MoO$_{2}$ (molybdenum dioxide), thin film exposing the (110) face, ≈10 Å thick, O → S substitution at the outermost O sites
functional: HISS
near-Fermi-level density of states (DOS, window half-width ≈ 0.2 eV): 0.312 states/eV per atom

FeCoPt2 [Cm], (010) surface, 4.0 Å film
functional: r²SCAN
near-Fermi-level density of states (DOS, window half-width ≈ 0.2 eV): 0.723 states/eV per atom
spin polarization near the Fermi level: -62.30 %
maximum spin magnetic moment on a single atom: 3.268 μB

Rh$_{3}$NiGa$_{2}$ [P4/mmm]
functional: HSE
near-Fermi-level density of states (DOS, window half-width ≈ 0.2 eV): 0.277 states/eV per atom
spin polarization near the Fermi level: -54.42 %
maximum spin magnetic moment on a single atom: 1.265 μB

ordered W$_{0.5}$Mo$_{0.5}$Ge$_{2}$ [Cmmm], (010) slab, 16.4-Å-thick slab
functional: r²SCAN
near-Fermi-level density of states (DOS, window half-width ≈ 0.2 eV): 0.453 states/eV per atom